DFT results

With SevenNet-0+D3(BJ) (machine-learned potential), we obtain for monoclinic AsFCl2 [No. 8] (at 4.5 GPa) (remark: without LO-TO splitting) a highest phonon wavenumber at q = 0 (without LO–TO splitting) of 501 1/cm.

Calculations on orthorhombic Sc$_2$HfN [Immm, no. 71] with SG4 yield an average DOS within approximately ±0.2 eV of the Fermi level of 0.816 states/eV per atom and an average electron speed at the Fermi level of 2.797 10⁵ m/s.